First-principles data

[vdW-DF2] methyl alcohol adsorbed on an uncovered iridium (111) surface, intact molecule, surface coverage 0.98 nm^-2: shortest bond from adsorbate O to surface Ir = 2.41 Å
[vdW-DF2] atomic O adsorbed on the clean IrO2(110) surface, surface concentration 0.83E14 cm-2 (remark: the thin slab distorts): shortest bond from adsorbate O to surface Ir = 1.80 Å